Q: What does DFT (PBE) give for Cr2CoC (Pnma)?
A: The magnetic moment is 0.00 μB per atom.

Q: What does r2SCAN meta-GGA give for Os2HfGe (Fm-3m)?
A: The magnetic moment is 0.00 μB per atom.